Crystal	Space group	Functional	Bulk modulus [GPa]
Ca2TiO4	No. 61	DFT (r2SCAN)	149
CoIr	No. 164	DFT (r2SCAN)	288
Y2ReO6	No. 136	DFT (r2SCAN)	169
TlZn2RhSe4	No. 166	DFT (r2SCAN)	64
Co2ZnGe	Fm-3m	DFT (r2SCAN)	187
orthorhombic CsMgH3	-	r2SCAN+rVV10	23
SrSnTe2	No. 123	DFT (r2SCAN)	39
YCuO3	No. 57	r2SCAN+U	145
NaAu5	No. 191	DFT (r2SCAN)	101
GdHfO2N	No. 62	DFT (r2SCAN)	197
Na4CuCl5	No. 12	DFT (r2SCAN)	21
CuMgSiPN4	No. 82	DFT (r2SCAN)	203
TiSn4Ge3O12	No. 148	DFT (r2SCAN)	34
TlUVO6	No. 14	DFT (r2SCAN)	40
CaMgTe2	No. 166	DFT (r2SCAN)	45
GaSiAsO6	P312	DFT (r2SCAN)	234
V2GeP3	Cm	DFT (r2SCAN)	139
Cu5C3N	No. 156	r2SCAN+rVV10	224
ordered Cs0.5Na0.5C7Bi3	No. 168	r2SCAN+rVV10	58
InHf4S8	No. 160	DFT (r2SCAN)	26
Cs4CaI6	R-3c	r2SCAN+rVV10	12
ReIr4	I4/m	DFT (r2SCAN)	380
Ca8Gd15AgO32	No. 12	DFT (r2SCAN)	111
Ta2FeOsAl2	No. 63	DFT (r2SCAN)	211
Cs3Pt2Se4	C2/c	DFT (PBEsol)	20
Y3Sc2Sn3	No. 193	DFT (r2SCAN)	71
MgSi2O5	No. 55	DFT (r2SCAN)	115
HfZr3Ti5	No. 187	DFT (r2SCAN)	97
RuSbAs	No. 14	DFT (r2SCAN)	141
Ti3S	No. 63	DFT (r2SCAN)	149
AlZr3Si2Se3	Pmmn	DFT (r2SCAN)	112
IrPS	P213	r2SCAN+rVV10	210